formula; space group; case; theory; result
YTaO4; P2_1, No. 4; +1% (010) biaxial strain, out-of-plane dimension fixed; PBE; "strain energy per atom 2.246 meV per atom; average of the two in-plane principal stresses (tension taken as positive) 3.292 GPa"
RbAgCuBr4; P4_2/mmc, No. 131; +2% (100) biaxial strain, out-of-plane dimension fixed; PET-OMat-S (machine-learned potential); "strain energy per atom 3.163 meV per atom; average of the two in-plane principal stresses (tension taken as positive) 0.654 GPa"
WSnS2Te2; Imm2, No. 44; -1% (100) biaxial strain; PBE; density of states within about 0.4 eV of the Fermi energy 0.442 states/eV per atom
BiInGa2O6; R3; -; optB88-vdW; average electron effective mass 0.43 m₀
MgAl2; Fd-3m, No. 227; -; PBEsol; bulk modulus B0 65 GPa
Cs2NaBiI6; P4/mmm; P4/mmm order with 67% unlike pairs; HSE06; theoretical bandgap energy 1.33 eV
ordered TiGe0.5Si1.5; P2/c, No. 13; +2% (001) biaxial strain; r²SCAN; "unit cell dimension a 4.934 Å; lattice constant b 8.494 Å; c-axis lattice parameter 4.932 Å; theoretical density 4.685 g cm⁻³; average nearest-neighbor distance ⟨dNN⟩ 2.559 Å; shortest Ti–neighbor distance in the first coordination shell 2.564 Å"
Fe2CoPd3Ni2; Pmmm; -1.5% biaxial strain in the (100) plane; LDA; "unit cell dimension a 3.639 Å; lattice constant b 3.651 Å; c-axis lattice parameter 7.124 Å; theoretical density 10.65 g cm⁻³; average nearest-neighbor distance ⟨dNN⟩ 2.507 Å; shortest Pd–neighbor distance in the first coordination shell 2.499 Å"